DFT results

Calculations on SnSi<sub>5</sub>C<sub>4</sub>Ge<sub>2</sub> [Cm] (under biaxial strain of +2.25% in the (010) plane) with r2SCAN yield a unit-cell parameter a of 18.13 Å, a lattice constant b of 3.367 Å, a unit-cell edge length c of 6.118 Å, a calculated density of 4.229 g/cm³, a mean nearest-neighbour distance of 2.042 Å and a min. Si–1NN distance of 1.879 Å.
With revTPSS, we obtain for Cu<sub>2</sub>NI [C2] a near-Fermi-level density of states (DOS, window half-width ≈ 0.2 eV) of 0.673 states/eV per atom and a mean Fermi velocity ⟨v<sub>F</sub>⟩ of 3.354 10⁵ m/s.
With SevenNet-0 (machine-learned potential), we obtain for WVSiN [Pmm2] a min. optical phonon freq. at Γ (imag. as negative) of 87.86 1/cm.
Calculations on bcc Fe [Im-3m] with r2SCAN yield a near-Fermi-level density of states (DOS, window half-width ≈ 0.2 eV) of 0.757 states/eV per atom, a mean Fermi velocity ⟨v<sub>F</sub>⟩ of 4.453 10⁵ m/s, a spin polarisation of the electronic states near the Fermi level of -67.46 %, a Hill-averaged shear modulus G<sub>H</sub> of 63.95 GPa, a polycrystalline Young's modulus (Hill) of 171.9 GPa and a C11 of 227.3 GPa. Measurements on it find a shear modulus of 81 GPa (industrial pure iron), a Young's modulus of 206 GPa (commercially pure) and a C11 of 234 GPa (single crystal, 300 K).
With LDA, we obtain for AsNbO<sub>4</sub> [P-1] a hole effective mass m<sub>h</sub>* harmonically averaged over directions of 1.988 m_0.
With PET-MAD-S 1.6 (machine-learned potential), we obtain for ordered Sn<sub>0.25</sub>Si<sub>0.75</sub> [P3m1] (uniaxially strained by +2.4% along [1-100]) a volume of 23.9 A^3/atom.
With r2SCAN, we obtain for a free-standing 2D crystal of ordered WTe<sub>1.5</sub>S<sub>0.5</sub> (biaxially strained in plane by -1.5%) (remark: doubtful) an ionisation energy of 5.17 eV.
Calculations on Co<sub>2</sub>PtNiSi<sub>4</sub> [Pm] with GFN1-xTB (tight binding) (remark: doubtful: it relaxed to a cell whose proportions differ from the given one's by over 8%) yield a bulk modulus K of 144 GPa.
With PBE+rVV10L, we obtain for TaWS<sub>3</sub>Se [P3m1] (remark: doubtful: it includes the strain energy of another functional's geometry) a formation energy from the elements of -0.91 eV atom⁻¹.
With HSE06, we obtain for InGaAlSb<sub>3</sub> [P3m1] a theoretical lowest direct band-gap energy E<sub>dir</sub> of 0.162 eV.
With HSE06@PBE, we obtain for Nb<sub>2</sub>O<sub>5</sub> [Pmm2] a theoretical lowest direct band-gap energy E<sub>dir</sub> of 3.967 eV. When Nb2O5 (orthorhombic, Pbam) is measured, the band gap is 3.5 eV.
Calculations on Ir<sub>4</sub>Ga<sub>3</sub>Si [Im-3m] with LAK yield a formation energy from the elements of -0.37 eV atom⁻¹.